First-principles data

DFT (PBEsol) predicts that rutile-structured TiO2 with Ti-site C substitution (1 in 16 f.u.) (stress-free, space group Cm, the ideal rutile cell's axes a ≤ b, single domain at 0 K and fixed strain) (remark: the same calculation in r2SCAN+rVV10 missed its lab check; a very soft mode makes the permittivity uncertain along one axis; functionals disagree over twofold along one direction; the cell is polar, so this may be a frozen ferroelectric's response; undoped rutile TiO2 comes out much too soft) has an isotropic average of the static dielectric tensor of 382, a static κ along the a axis of 200, a static permittivity in the b direction of 188 and an ε_c(0) of 760. hybrid DFT (HSE06) predicts that monoclinic (P21/c) HfO2 with La on 12.5% of the cation sites, Si on 6.25% of the cation sites and compensating vacancies on 3.12% of the O sites (stress-free, one quasi-random Hf26La4Si2O62 cell) (remark: the monoclinic phase is strongly distorted; a more distorted form of the stress-free monoclinic phase is lower) has a mean static relative permittivity at constant strain of 17.3, a minimum principal value of the static relative permittivity tensor at fixed strain of 15.6, an intermediate principal clamped static permittivity ε^S of 16.8 and an ε_max^S (static, largest principal value) of 19.5. DFT-LDA gives t-phase HfO2 (P42/nmc) anion-doped with S on 3.12% of the anion sublattice (Hf32O62S2 periodic cell, no epitaxial constraint, relaxed lattice) (remark: the same calculation in r2SCAN+rVV10 missed its lab check; the tetragonal cell is distorted, and is tetragonal only on average) a mean static relative permittivity at constant strain of 28.2, a minimum principal value of the static relative permittivity tensor at fixed strain of 23.7, an intermediate principal clamped static permittivity ε^S of 28.7 and an ε_max^S (static, largest principal value) of 32.3. DFT (r2SCAN) predicts that m-HfO2 (space group P21/c) with substitutional Y at 3.12% of cation sites and F at 1.56% of anion sites (0 GPa, Hf31YO63F quasirandom supercell, single configuration) has a mean static relative permittivity at constant strain of 17.5, a minimum principal value of the static relative permittivity tensor at fixed strain of 14.5, an intermediate principal clamped static permittivity ε^S of 18.2 and an ε_max^S (static, largest principal value) of 19.8. DFT (r2SCAN) gives tetragonal (P42/nmc) Hf0.5Zr0.5O2 with Gd on 12.5% of the cation sites and F on 6.25% of the anion sites (stress-free, one quasi-random Hf14Zr14Gd4O60F4 cell) (remark: the same calculation in r2SCAN+rVV10 missed its lab check; the tetragonal cell is distorted, and is tetragonal only on average) a mean static relative permittivity at constant strain of 43.6, a minimum principal value of the static relative permittivity tensor at fixed strain of 21.2, an intermediate principal clamped static permittivity ε^S of 48.5 and an ε_max^S (static, largest principal value) of 61.2. DFT-LDA gives rutile TiO2 with 1 B for Ti and 1 Ta for Ti in 16 formula units (lowest arrangement found, stress-free, space group P1, the ideal rutile cell's axes a ≤ b, single domain at 0 K and fixed strain) (remark: the same calculation in r2SCAN+rVV10 missed its lab check; the rutile cell can't hold a distortion that may lower it; the cell is polar, so this may be a frozen ferroelectric's response; undoped rutile TiO2 comes out much too soft) an isotropic average of the static dielectric tensor of 129, a static κ along the a axis of 112, a static permittivity in the b direction of 116 and an ε_c(0) of 158. hybrid DFT (HSE06) gives tetragonal (P42/nmc) Hf0.75Zr0.25O2 with Si on 3.12% of the cation sites (stress-free, one quasi-random Hf23Zr8SiO64 cell) (remark: the same calculation in r2SCAN+rVV10 missed its lab check; the tetragonal cell is distorted, and is tetragonal only on average; functionals disagree widely) a mean static relative permittivity at constant strain of 28.3, a minimum principal value of the static relative permittivity tensor at fixed strain of 18.2, an intermediate principal clamped static permittivity ε^S of 30.9 and an ε_max^S (static, largest principal value) of 35.7. DFT-LDA gives Sn-alloyed SrHfO3 perovskite with 2 Sn on the Hf sublattice per 8 formula units (one special quasirandom structure, stress-free geometry, space group P21/m, pseudocubic a ≤ b ≤ c, mechanically clamped single domain at 0 K) (remark: the same calculation in r2SCAN+rVV10 missed its lab check) an isotropic average of the static dielectric tensor of 23.7, a static κ along the a axis of 25.5, a static permittivity in the b direction of 22.9 and an ε_c(0) of 22.8. DFT-LDA gives La-doped monoclinic HfO2 (P21/c) with La on 6.25% of cation sites and charge-compensating vacancies on 1.56% of O sites (lattice-matched to the polar phase's (111) plane under +3% biaxial strain, own minimum-energy orientation, cation disorder from a single Hf30La2O63 SQS) (remark: not checked against measurements) a mean static relative permittivity at constant strain of 19.3, an ε_⊥ at constant strain (long axis ≈55°, twofold axis ≈55° to the film normal, normal within the obtuse monoclinic angle) of 19.3, a one third of the trace of the optical dielectric tensor of 5.09, a minimum principal value of the static relative permittivity tensor at fixed strain of 16.2, an intermediate principal clamped static permittivity ε^S of 19.9 and an ε_max^S (static, largest principal value) of 21.9. DFT-LDA gives polar orthorhombic (Pca21) Hf0.5Zr0.5O2 with Se on 1.56% of the anion sites (0 GPa, Hf16Zr16O63Se quasirandom supercell, single configuration) a mean static relative permittivity at constant strain of 23.3, a low-frequency dielectric constant along [100], the long axis, at constant strain of 21.1, a low-frequency dielectric constant along [010], clamped cell of 25.5 and an ε_c at fixed strain (static, polar axis) of 23.5. r2SCAN+rVV10 with PBEsol's Born charges and ε∞ gives rock-salt-structured CaO with Ca-site Be substitution (8 in 16 f.u.) (monodomain at 0 K and constant strain, one unstressed quasi-random configuration, SG P1, pseudocubic lattice parameters a ≤ b ≤ c) (remark: this method missed its lab check; the rock-salt cell is probably only metastable; the rock-salt cell is partly reconstructed) an isotropic average of the static dielectric tensor of 10.1, a static κ along the a axis of 8.75, a static permittivity in the b direction of 10.1 and an ε_c(0) of 11.4. DFT (PBEsol) predicts that tetragonal Hf0.5Zr0.5O2 in P42/nmc with La at 12.5% and Ti at 6.25% of the cation sites and O vacancies at 3.12% of the O sites for charge neutrality (0 GPa, Hf13Zr13La4Ti2O62 quasirandom supercell, single configuration) (remark: the same calculation in r2SCAN+rVV10 missed its lab check; the tetragonal cell is distorted, and is tetragonal only on average) has a mean static relative permittivity at constant strain of 29.6, a minimum principal value of the static relative permittivity tensor at fixed strain of 26.6, an intermediate principal clamped static permittivity ε^S of 29.3 and an ε_max^S (static, largest principal value) of 33.0. r2SCAN+rVV10 predicts that Hf0.5Zr0.5O2 in the polar orthorhombic (Pca2₁) phase with anion-site N (3.12%) and compensating vacancies on 1.56% of the O sites ((111) layer biaxially strained by 0%, one Hf16Zr16O61N2 quasirandom cell, no configurational averaging) (remark: not checked against measurements) has a mean static relative permittivity at constant strain of 22.8, an ε_zz^S (static, z along the film normal) of 22.7, a one third of the trace of the optical dielectric tensor of 4.97, a low-frequency dielectric constant along [100], the long axis, at constant strain of 20.2, a low-frequency dielectric constant along [010], clamped cell of 24.0 and an ε_c at fixed strain (static, polar axis) of 24.2. DFT (r2SCAN) gives polar orthorhombic (Pca21) HfO2 with Y on 6.25% of the cation sites and compensating vacancies on 1.56% of the O sites, with the dopants filling adjacent cation planes in turn, normal to the polar phase's b axis (stress-free, Hf30Y2O63 cell) a mean static relative permittivity at constant strain of 22.1, a low-frequency dielectric constant along [100], the long axis, at constant strain of 19.3, a low-frequency dielectric constant along [010], clamped cell of 23.4 and an ε_c at fixed strain (static, polar axis) of 23.6. r2SCAN+rVV10 gives the tetragonal (P42/nmc) phase of Hf0.25Zr0.75O2 doped with Al on 12.5% of cation sites, with 3.12% of the O sites vacant for charge compensation (0 GPa, Zr21Hf7Al4O62 quasirandom supercell, single configuration) (remark: this method missed its lab check; the tetragonal cell is distorted, and is tetragonal only on average) a mean static relative permittivity at constant strain of 25.5, a minimum principal value of the static relative permittivity tensor at fixed strain of 21.3, an intermediate principal clamped static permittivity ε^S of 26.3 and an ε_max^S (static, largest principal value) of 28.9. DFT-LDA predicts that tetragonal (P42/nmc) Hf0.5Zr0.5O2 co-doped with 6.25 at.% Sc and 6.25 at.% P (cation basis) (0 GPa, Hf14Zr14Sc2P2O64 quasirandom supercell, single configuration) (remark: the same calculation in r2SCAN+rVV10 missed its lab check; the tetragonal cell is distorted, and is tetragonal only on average; the cell is held, and may deform if free; linear only in small fields) has a mean static relative permittivity at constant strain of 39.0, a minimum principal value of the static relative permittivity tensor at fixed strain of 23.9, an intermediate principal clamped static permittivity ε^S of 38.5 and an ε_max^S (static, largest principal value) of 54.6. DFT-LDA gives monoclinic P21/c HfO2 co-doped with Mg (3.12%) and Mo (3.12%) on the cation sublattice (0 GPa, Hf30MgMoO64 quasirandom supercell, single configuration) a mean static relative permittivity at constant strain of 18.2, a minimum principal value of the static relative permittivity tensor at fixed strain of 14.8, an intermediate principal clamped static permittivity ε^S of 18.9 and an ε_max^S (static, largest principal value) of 21.0. r2SCAN+rVV10 with PBEsol's Born charges and ε∞ predicts that rutile-type TiO2 with 1 Er and 1 Ta substituted on the Ti sublattice per 16-formula-unit cell (lowest-energy configuration found, relaxed at zero stress, space group Cm, ideal rutile axes a ≤ b, single domain, clamped, 0 K) (remark: this method missed its lab check; the rutile cell can't hold a distortion that may lower it; a very soft mode makes the permittivity uncertain along one axis; functionals disagree on how polar it is; the cell is polar, so this may be a frozen ferroelectric's response; undoped rutile TiO2 comes out much too soft) has an isotropic average of the static dielectric tensor of 418, a static κ along the a axis of 448, a static permittivity in the b direction of 448 and an ε_c(0) of 357. r2SCAN+rVV10 predicts that monoclinic (P21/c) HfO2 with Al on 12.5% of the cation sites and W on 6.25% of the cation sites (stress-free, one quasi-random Hf26Al4W2O64 cell) has a mean static relative permittivity at constant strain of 19.2, a minimum principal value of the static relative permittivity tensor at fixed strain of 14.8, an intermediate principal clamped static permittivity ε^S of 19.1 and an ε_max^S (static, largest principal value) of 23.6. hybrid DFT (HSE06) predicts that monoclinic (P21/c) Hf0.5Zr0.5O2 with Ca on 3.12% of the cation sites and W on 3.12% of the cation sites (stress-free, one quasi-random Hf15Zr15CaWO64 cell) has a mean static relative permittivity at constant strain of 18.7, a minimum principal value of the static relative permittivity tensor at fixed strain of 15.5, an intermediate principal clamped static permittivity ε^S of 19.4 and an ε_max^S (static, largest principal value) of 21.2.